Calculated properties

Within r2SCAN on r2SCAN+rVV10 geometries, a surface Mo atom (bonded to 10 Mo, and to Cl and Si of the adsorbate; 0.1 Å above the adsorbate-free surface's top heavy atom) beside the adsorbed product of the step SiCl4 → SiCl3* + Cl* on uncovered (110) face of molybdenum (surface coverage 0.89 nm⁻²) (remark: the product may have lower forms) is found to have a ground-state Bader charge of Mo of 0.18 e and a QTAIM charge of Mo in the presence of the core hole, including the hole's charge of -0.26 e.